Computed values

hybrid DFT (HSE06) predicts that GePbS4 in I-4 has a calculated band-gap energy of 2.34 eV.
hybrid DFT (HSE06) predicts that HfAlC2 in #123 (-1.2% uniaxial strain along [001]) (remark: without LO-TO splitting) has a top zone-centre optical mode of 688 cm-1.
r2SCAN+D3(BJ) gives TiTeS2 in Pmn21 a mass density of 4.725 g/cm^3, a nearest-neighbor distance averaged over all atoms of 2.444 angstrom, a lattice constant a of 3.534 angstrom, a unit cell dimension b of 9.451 angstrom, a unit cell dimension c of 5.041 angstrom and a mean S NN distance of 2.444 angstrom.
RS-DDH gives LuAsO4 in #13 (on the lattice of LuVO4) a calculated band-gap energy of 5.33 eV.
hybrid DFT (HSE06) predicts that Sr2YAlAg2Se6 in #8 has a calculated band-gap energy of 1.42 eV.
r2SCAN+D3(BJ) predicts that In2SeS in #10 has a cell volume per atom of 28.2 Å³/atom.
DFT (r2SCAN) predicts that LaZn2Al2 in #139 has a formation energy of -0.51 eV atom⁻¹.
DFT (PBEsol) gives η-Hf3N2 a cell volume per atom of 13.6 Å³/atom.
HISS+SOC predicts that AuCu2VSe4 in #111 has a calculated band-gap energy of 1.69 eV.
DFT (r2SCAN) gives LiBaSb in #129 a directional harmonic mean hole mass ⟨1/m_h*⟩⁻¹ of 0.232 m_0.
PBEsol+U gives Pb2CuZnO4 in #123 a calculated band-gap energy of 0.00 eV.
DFT (PBEsol) gives NaIBr6 in #148 a calculated band-gap energy of 1.65 eV.
PET-OMat-S (machine-learned potential) predicts that NaCl-type SrO (+2.25% uniaxial strain along [001], other dimensions held) has a strain energy of 3.911 meV atom⁻¹ and a uniaxial stress σ (positive in tension) of 3.034 GPa.
r2SCAN+D3(BJ) gives ZrVS4 in #10 an electronic DOS in a window of about ±0.2 eV centered on the Fermi energy of 0.361 states/eV per atom, a degree of spin polarisation around E_F of 92.51 %, a VRH shear modulus G of 25.80 GPa, a VRH Young's modulus of 63.28 GPa, a maximum site-projected spin moment of 1.185 μ_B and a Poisson's ratio (Voigt–Reuss–Hill average) of 0.226.
DFT (r2SCAN) predicts that AlInPBi in #25 has a cell volume per atom of 28.5 Å³/atom.
DFT (r2SCAN) gives NaLiTa2S4 in #164 (-1% biaxial strain in the (0001) plane) a lowest zone-center optical phonon frequency (negative if imaginary) of 46.04 cm-1.